## amorphous Hf2Si2O5N2, one N2 molecule, at one cell's lowest site, centred 2.39 Å from the nearest atom of the undisturbed glass, closest contact N to Hf 2.45 Å, at rest
r²SCAN+rVV10 results
remark: a learned potential made the glass
guest harm. vib. freq. (highest, glass fixed): 2450 cm⁻¹
2nd highest guest harmonic frequency in the frozen-host approximation: 370 cm⁻¹
3rd highest harmonic frequency of the guest (host atoms fixed): 270 cm⁻¹
guest harm. vib. freq. (4th highest, glass fixed): 230 cm⁻¹
guest harm. vib. freq. (5th highest, glass fixed): 190 cm⁻¹
guest harm. vib. freq. (6th highest, glass fixed): 140 cm⁻¹

## pristine (1-102) face of the α polymorph of Al2O3, ordered monolayer of the alcohol C4H10O (R-OH → RO* + H*, R = butyl, H* on a surface anion)
optB88-vdW on rev-vdW-DF2 geometries results
remark: not checked against measurements; a small difference, which magnifies errors; at one density or more, protons moved, so the layer isn't quite the equation's product
ΔE_rxn per additional molecule for a coverage change from 2.74 to 4.11 nm⁻² (exothermic if negative): -2.2 eV

## the reaction Al(CH3)3* + WBr5* → Al(CH3)3Br* + WBr4* on W(110)
r²SCAN+rVV10//rev-vdW-DF2 results
remark: this method puts whole depositions too far uphill; a bond is so stretched that an adsorbate may be little more than its pieces
ΔEr (each adsorbed species calculated separately): -1.23 eV

## the aqueous oxidation of the Si-H bond of SiH2(SiH3)-H (a cluster model of silicon) by peracetic acid with HF, 3 further explicit waters, etchant at 1 mol/L, its parts already together, one-step oxidation
ωB97M-V/SMD//B3LYP-D4 results
remark: this method missed its lab check
relative Gibbs energy of the pre-reactive complex (25 °C, separated reactants as zero): 28.8 kJ mol⁻¹
ΔGTS relative to separated reactants, Si-O formation, H-O formation, Si-H scission, O-O scission and H transfer, 25 °C: 139.4 kJ mol⁻¹
relative Gibbs energy of the post-reaction complex (25 °C, separated reactants as zero): -391.3 kJ mol⁻¹

## baddeleyite (ZrO2), cobalt at the zirconium position, charge +2, spin 5/2, about C1 symmetry, nucleus: Zr with 7 O at 2.02 to 2.28 Å, 3.93 Å from the atom with the most spin
DD-PBE0 on HSE06 geometries results
remark: hardly checked against measurements for such a metal; a lower, rearranged state exists; the ground state is unsure; the isotropic part is numerically unsure by about 3 MHz; the isotropic part lacks core polarization
isotropic hyperfine parameter a for zirconium-91: 3.52 MHz

## Ru (space group P63/mmc), cleavage fracture on a (0001) plane decorated with Ir_Ru substitutional defects, Ir in the uncleaved crystal, Ir areal density 3.95 nm⁻², i.e. 1 per 4 primitive 2D cells, uncharged cell, interlayer spacing 2.13 Å at the cut
r2SCAN results
remark: estimated from the stress that remains
expansion perpendicular to the sheet: 0.01 Å

## clean RuAl(110) surface, ordered monolayer of the alcohol C8H18O (R-OH → RO* + ½ H2, R = octyl)
r²SCAN+rVV10 on rev-vdW-DF2 geometries results
remark: this kind of calculation missed its lab check; r2SCAN+rVV10's magnetism here may be an artefact
surface density that minimises the energy per adsorbed molecule (3.19, 3.99 and 5.32 compared): 3.99 molecules/nm²

## clean AlN(10-10), reaction Ti(NMe2)4 → Ti(NMe2)3* + NMe2* (dissociative adsorption), cell cross-section 0.93 nm² parallel to the surface
transition-state theory on RPBE//r²SCAN+rVV10 results
remark: r2SCAN+rVV10 missed its lab check on barriers; a lower path may exist; crowded by its periodic images
log10 of the rate coefficient in s⁻¹ for crossing the barrier out of the adsorbed state at 100 °C: -2.8
log10 of the rate coefficient in s⁻¹ for crossing the barrier out of the adsorbed state at 200 °C: 0.5
log10 of the rate coefficient in s⁻¹ for crossing the barrier out of the adsorbed state at 300 °C: 2.6
log10 of the rate coefficient in s⁻¹ for crossing the barrier out of the adsorbed state at 400 °C: 4.1

## hydroxylated (101) face of α-cristobalite SiO2 with 4.9 OH nm⁻² present as single silanols, loss peak (mostly the O-H stretch of hydrogen-bonded OH bonded to Si; the lower in wavenumber of 2 such) in the infrared difference spectrum (after less before, reacting groups only, field normal to the surface, 20 cm-1 line width) of the step Hf-O-H* + ZnEt2 → Hf-O-ZnEt* + C2H6 (earlier: HfCl4 binds at O-H and loses Cl as HCl, then H2O replaces the grafted group's Cl with OH, releasing HCl (three times)), cell covering 1.6 square nanometres
r²SCAN+rVV10 results
remark: such values missed their lab check in r2SCAN+rVV10; the product may have lower forms
harmonic vibrational frequency: 3331 cm⁻¹

## anatase TiO2 (space group I41/amd), vacancy of Ti, net spin 1 μB at charge -1 and 0 μB at charge -2, in a metastable form at charge -2
HISS results
remark: one charge is never the lowest (negative U)
ΔQ (-1/-2): 2.04 amu^½ Å
max. atomic displacement, -1/-2: 0.17 Å

## the aqueous cleavage of the Ga-P bond of Ga(OH)2(H2O)-PH2 (a cluster model of GaP) by H3PO4, 6 further explicit waters, etchant at 1 mol/L, a path on which the metal first binds the new group
r²SCAN-D4/SMD//B3LYP-D4 results
remark: this method missed its lab check; in ωB97M-V/SMD it lies below a neighboring minimum, so is no barrier from that side; includes the metal's uptake of water; the metal may hold too few waters
G_rel of the 3rd TS (Ga-P bond-breaking step, T = 25 °C, zero at isolated reactants): -28.8 kJ mol⁻¹

## the gas-phase ligand exchange TiH2I2 + BH3 → TiH3I + BH2I
collision-limit rate theory on r²SCAN-D4//ωB97X-D3(BJ) results
remark: not checked against measurements; no saddle was found, and the real rate may be far lower; the pair may be trapped as a complex
upper limit to log₁₀ k at 100 °C (high-pressure limit, k in cm³ molecule⁻¹ s⁻¹): -26.8
upper limit to log₁₀ k at 200 °C (high-pressure limit, k in cm³ molecule⁻¹ s⁻¹): -22.9
upper limit to log₁₀ k at 300 °C (high-pressure limit, k in cm³ molecule⁻¹ s⁻¹): -20.4
upper limit to log₁₀ k at 400 °C (high-pressure limit, k in cm³ molecule⁻¹ s⁻¹): -18.6

## Si(100)-(2×1), with one Cl on each dimer atom, etch step (*Si)2(*SiCl)SiCl + Br2(g) → (*Si)2SiBrCl + *SiBrCl (Br2 breaking the Si-Si dimer bond), 1.18 nm² cell
RPBE//r²SCAN+rVV10 results
remark: r2SCAN+rVV10 missed its lab check on barriers; a ligand bridges two atoms, which the equation doesn't show; a lower path may exist
energy barrier for the reverse reaction: 0.51 eV

## entrance-channel complex for gas-phase formation of In(SiHClF)F2 from InF3 and SiHCl by insertion, S = 0
ωB97X-D3(BJ) results
In–F distance (bond broken in the reaction): 2.16 Å
bond order (Mayer) of the In–F bond broken on going from reactants to products: 0.30
indium–silicon distance for the bond that the reaction forms: 3.21 Å
Mayer bond order (MBO) of the In–Si bond created during the reaction: 0.03
silicon–fluorine distance for the bond that the reaction forms: 1.78 Å
Mayer bond order (MBO) of the Si–F bond created during the reaction: 0.68

## gallium zinc oxide (amorphous, 2 Ga per 1 Zn), Ga atom (with a share of the trapped electrons; neighbours O at 1.88 and 1.89 Å; nearest metal Ga at 2.59 Å; 4.17 Å from the defect) at interstitial H (charge -1; as a hydroxyl; nearest metals Ga at 2.2 Å, Ga at 2.2 Å, Zn at 2.4 Å, Ga at 2.9 Å and Ga at 3.1 Å)
r2SCAN results
remark: such values missed their lab check; a learned potential made the glass; metals trap two of the electrons
⁷¹Ga quadrupolar coupling constant C_Q: 50.9 MHz
asymmetry parameter of the nuclear quadrupole interaction: 0.56

## CH3CH(CH3)NC(CH2)NCH(CH3)CH3(ads) → CH3CH(CH3)NC(CH2)NC(CH3)CH3(ads) + H(ads) on Al/Cu-terminated η2-CuAl(001) in the b < c < a axis setting
r²SCAN+rVV10//rev-vdW-DF2 results
remark: the same calculation in rev-vdW-DF2 missed its lab check
transition-state energy relative to the adsorbed reactant: 1.44 eV